Au substituting for Si at the Σ13 (510)[001] symmetric tilt grain boundary in diamond-cubic Si, charge 0, one solute atom per 1.51 nm² | DD-PBE0 (remark: not checked against measurements) | segregation energy at the most stable site, relative to a substitutional site in bulk Si (negative = favorable segregation) -0.88 eV